DFT results

[r²SCAN molecular dynamics] monolayer of MoS2, then modified (S replaced by O: 2.9 per nm²), recoil ejection of MoO from the surface, kick along the outward normal to the group MoO as a whole with ligands that it shared with its neighbours, which has 4 Mo-S, 1 Mo-O and 2 O-Mo bonds to the surface and whose Mo lies 1.66 Å below the highest atom, 1.40 nm² cell at 0 K, one trajectory after a recoil of 19.29 eV, the departing fragment being the kicked atoms with any ligands that hung on them, less any that have broken away: surface-normal kinetic energy of the escaping fragment at 95.3 fs = 2.94 eV, surface-normal kinetic energy of the escaping fragment at 118.99 fs = 2.99 eV, surface-normal kinetic energy of the escaping fragment at 144.76 fs = 1.01 eV, surface-normal kinetic energy of the escaping fragment at 183.36 fs = 0.94 eV, surface-normal kinetic energy of the escaping fragment at 220.67 fs = 1.11 eV
[r²SCAN molecular dynamics] m-ZrO2(-111) surface, modified from bare by replacing O with 2 Cl (3.0 nm⁻²), recoil ejection of Zr from the surface, kick along the outward normal to the Zr atom, which has 4 Zr-O and 2 Zr-Cl bonds to the surface and lies 2.35 Å below the highest atom, 1.33 nm² cell at 0 K, one trajectory after a recoil of 20.5 eV, the departing fragment being the kicked atoms with any ligands that hung on them, less any that have broken away (remark: may be off, as the trajectory didn't conserve energy well): surface-normal kinetic energy of the escaping fragment at 112.32 fs = 0.28 eV, surface-normal kinetic energy of the escaping fragment at 172.08 fs = 0.56 eV, surface-normal kinetic energy of the escaping fragment at 208.84 fs = 1.16 eV, surface-normal kinetic energy of the escaping fragment at 244.15 fs = 0.79 eV, surface-normal kinetic energy of the escaping fragment at 285.1 fs = 0.80 eV
[r²SCAN molecular dynamics] H-terminated Si0.5Ge0.5(100)-(2×1) (one H per dimer atom) after addition of 2.4 HCl per nm², recoil ejection of Cl from the surface, kick along the outward normal to the Cl atom, which has 1 Cl-Si bond to the surface and is outermost, 1.22 nm² cell at 0 K, one trajectory after a recoil of 4.203 eV, the departing fragment being the kicked atoms with any ligands that hung on them, less any that have broken away: surface-normal kinetic energy of the escaping fragment at 10.71 fs = 3.66 eV, surface-normal kinetic energy of the escaping fragment at 23.46 fs = 2.51 eV, surface-normal kinetic energy of the escaping fragment at 38.86 fs = 1.29 eV, surface-normal kinetic energy of the escaping fragment at 69.66 fs = 0.10 eV, surface-normal kinetic energy of the escaping fragment at 131.26 fs = 0.00 eV, surface-normal kinetic energy of the escaping fragment at 243.46 fs = 0.02 eV
[r²SCAN molecular dynamics] (110) surface of molybdenum, initially bare, with 3.6 hydrogen atoms added per square nanometer, recoil ejection of MoH from the surface, outward-normal kick to the whole MoH group incl. shared ligands, 10 Mo-Mo and 2 H-Mo bonds to the surface, Mo 1.07 Å below the highest atom, 0.84 nm² cell, 0 K, single trajectory at 8.011 eV recoil, departing fragment = kicked atoms plus ligands still attached, minus any that broke away: surface-normal kinetic energy of the escaping fragment at 143.49 fs = 0.80 eV, surface-normal kinetic energy of the escaping fragment at 189.5 fs = 0.44 eV, surface-normal kinetic energy of the escaping fragment at 242.23 fs = 0.31 eV
[r²SCAN molecular dynamics] m-HfO2(-111) surface, modified from bare by replacing O with 2 F (0.8 nm⁻²), recoil ejection of HfF from the surface, HfF (bridging ligands included) given a 19.28 eV kick normal to and out of the surface, 5 Hf-O, 1 Hf-F and 1 F-Hf bonds to the surface, Hf lying 1.23 Å below the top atom, 1.31 nm² lateral cell, 0 K, one MD run, desorbing fragment = kicked atoms with retained ligands, minus any that broke loose (remark: may be off, as the trajectory didn't conserve energy well): surface-normal kinetic energy of the escaping fragment at 13.57 fs = 16.95 eV, surface-normal kinetic energy of the escaping fragment at 24.88 fs = 13.95 eV, surface-normal kinetic energy of the escaping fragment at 39.9 fs = 10.35 eV, surface-normal kinetic energy of the escaping fragment at 56.87 fs = 6.98 eV, surface-normal kinetic energy of the escaping fragment at 79.72 fs = 3.56 eV, surface-normal kinetic energy of the escaping fragment at 109.13 fs = 2.34 eV
[r²SCAN molecular dynamics] OH-bearing amorphous InGaZnO4 in reconstructed form, with HCl added at 5.2 per nm², recoil ejection of ZnCl from the surface, ZnCl given 4.243 eV along the outward surface normal as one unit, bound by 1 Zn-O and 2 Zn-Cl bonds, Zn 1.47 Å beneath the top atom, 1.16 nm² cell, T = 0 K, one MD run, leaving fragment counted as the kicked atoms and any ligands that stayed on them, without those that detached (remark: a learned potential made the glass): surface-normal kinetic energy of the escaping fragment at 19.3 fs = 3.52 eV, surface-normal kinetic energy of the escaping fragment at 40.3 fs = 2.38 eV, surface-normal kinetic energy of the escaping fragment at 65.8 fs = 1.31 eV, surface-normal kinetic energy of the escaping fragment at 106.3 fs = 0.66 eV, surface-normal kinetic energy of the escaping fragment at 154.3 fs = 0.34 eV, surface-normal kinetic energy of the escaping fragment at 223.3 fs = 0.29 eV
[r²SCAN molecular dynamics] (111) surface of aluminum, initially bare, with 10.9 bromine atoms added per square nanometer, recoil ejection of AlBr2 from the surface, simulated at 0 K in a 0.83 nm² cell, one trajectory: AlBr2 (2 Al-Br bonds to the surface, Al 2.06 Å below the highest atom) kicked as a whole along the outward normal with 1.834 eV, the departing fragment being the kicked atoms plus any ligands held on them, less any that have broken away (remark: may be off, as the trajectory didn't conserve energy well): surface-normal kinetic energy of the escaping fragment at 39.03 fs = 1.36 eV, surface-normal kinetic energy of the escaping fragment at 89.67 fs = 0.59 eV, surface-normal kinetic energy of the escaping fragment at 179.27 fs = 0.15 eV, surface-normal kinetic energy of the escaping fragment at 522.1 fs = 0.00 eV, surface-normal kinetic energy of the escaping fragment at 1133.74 fs = 0.12 eV, surface-normal kinetic energy of the escaping fragment at 1285.68 fs = 0.06 eV
[r²SCAN molecular dynamics] β-Si3N4(0001) with 6.0 NH2 and 6.0 NH per nm², then modified (NH2 replaced by Br: 0.7 per nm²), recoil ejection of SiBr from the surface, kick along the outward normal to the group SiBr as a whole, which has 3 Si-N bonds to the surface and whose Si lies 2.30 Å below the highest atom, 1.50 nm² cell at 0 K, one trajectory after a recoil of 64.16 eV, the departing fragment being the kicked atoms with any ligands that hung on them, less any that have broken away: surface-normal kinetic energy of the escaping fragment at 5.05 fs = 61.74 eV, surface-normal kinetic energy of the escaping fragment at 10.12 fs = 57.28 eV, surface-normal kinetic energy of the escaping fragment at 15.23 fs = 53.58 eV, surface-normal kinetic energy of the escaping fragment at 20.34 fs = 50.94 eV, surface-normal kinetic energy of the escaping fragment at 25.47 fs = 49.11 eV, surface-normal kinetic energy of the escaping fragment at 30.62 fs = 47.33 eV